First-principles data

We ran RPBE on the (001) facet of modified-fluorite ruthenium oxide (4.8 Å thick film) and found that its density of states N(E) averaged over approximately EF ± 0.2 eV is 0.572 states/eV per atom. When the (11-20) facet of FeNi (P-6m2) (8.8 Å thick film) is calculated with GGA-PBE, the density of states N(E) averaged over approximately EF ± 0.2 eV is 1.006 states/eV per atom, the spin polarization ratio near the Fermi energy is -62.29 % and the maximum site-projected spin moment is 2.982 μ_B. We ran r²SCAN on the (001) facet of rock salt scandium monosulphide (Fm-3m) (12.9 Å thick film) and found that its density of states N(E) averaged over approximately EF ± 0.2 eV is 0.492 states/eV per atom. We ran r²SCAN on TaNbP2 (Pmm2) and found that its density of states N(E) averaged over approximately EF ± 0.2 eV is 0.095 states/eV per atom. When Ni2SiGe (Pmc21) is calculated with GGA-PBE, the density of states N(E) averaged over approximately EF ± 0.2 eV is 0.280 states/eV per atom. When LuReNiAl (F-43m) is calculated with PBE+rVV10L, the density of states N(E) averaged over approximately EF ± 0.2 eV is 0.796 states/eV per atom and the mean Fermi velocity ⟨vF⟩ is 4.007 10⁵ m/s. When a (110) slab of AuInSn2 (thickness ≈ 7 Å, indices referred to the ordered cell, Ag substituted for the outermost In) is calculated with WC (remark: doubtful), the density of states N(E) averaged over approximately EF ± 0.2 eV is 0.517 states/eV per atom. When Fe3NiB2 (Fmm2) is calculated with GGA-PBE, the density of states N(E) averaged over approximately EF ± 0.2 eV is 0.669 states/eV per atom, the spin polarization ratio near the Fermi energy is -13.37 % and the maximum site-projected spin moment is 1.934 μ_B. When ScVGe2Si2 (Amm2) is calculated with GGA-PBEsol, the density of states N(E) averaged over approximately EF ± 0.2 eV is 0.326 states/eV per atom. We ran DFT-LDA on the (0001) facet of C40 tantalum disilicide (P6422) (10.9 Å thick film) and found that its density of states N(E) averaged over approximately EF ± 0.2 eV is 0.716 states/eV per atom. When the (0001) facet of corundum-type dititanium trioxide (R-3c) (9.3 Å thick film) is calculated with DFT-LDA, the density of states N(E) averaged over approximately EF ± 0.2 eV is 1.047 states/eV per atom. We ran RPBE on the (100) facet of Mn2Sb (dimanganese antimonide) (P4/nmm) (7.7 Å thick film) (remark: not the ground state) and found that its density of states N(E) averaged over approximately EF ± 0.2 eV is 0.903 states/eV per atom, its spin polarization ratio near the Fermi energy is -13.98 % and its maximum site-projected spin moment is 3.591 μ_B. When a free-standing 2D crystal of GeSe2 (germanium(IV) selenide) (P-3m1) (thickness of 4 layers) is calculated with DFT-LDA, the density of states N(E) averaged over approximately EF ± 0.2 eV is 0.316 states/eV per atom. We ran r²SCAN on SnGe (P3m1) and found that its density of states N(E) averaged over approximately EF ± 0.2 eV is 0.118 states/eV per atom. We ran GGA-PBEsol on the (110) facet of Ti2VN3 (I4/mmm) (8.3 Å thick film) and found that its density of states N(E) averaged over approximately EF ± 0.2 eV is 0.595 states/eV per atom. We ran r²SCAN on TaCo2Al (P4/mmm) and found that its density of states N(E) averaged over approximately EF ± 0.2 eV is 0.646 states/eV per atom and its mean Fermi velocity ⟨vF⟩ is 4.041 10⁵ m/s.